sandwich of non-crystalline ZrO2 between TiN(001) slabs (oxygen content raised by 5.2 atoms per nm²), Zr atom (bonded to 5 O at 2.08 to 2.18 Å, 1 F at 2.24 Å and 1 N at 2.73 Å; bonded to the added F; 2.7 Å into the amorphous ZrO2 from the electrode's outer plane) at F on O's site (1.9 Å into the amorphous ZrO2 from the electrode's outer plane) in a stack
functional: LAK ΔSCF on r²SCAN geometries
remark: atoms' shifts narrowly missed their lab check; one small model of the interface; a final state screened by an electron from the metal, up to 1 eV under the poorly screened one; the shift's zero is unsure by a few tenths of an eV
core-level Zr 3d binding-energy shift (relative to the mean line 3 to 5.5 Å from the metal in the amorphous ZrO2 without the defect): 0.29 eV

hexagonal La2O3 in P-3m1, F on O's site next to Zr on La's site, charge +2, on the O site with 6 La at 2.73 Å, atom: Zr with 5 O at 2.04 to 2.17 Å, part of the defect
functional: HSE06 ΔSCF on r²SCAN geometries
remark: such values missed their lab check, which had only other elements
core-level Zr 3d binding-energy shift (relative to Zr on La's site at charge +1): 0.03 eV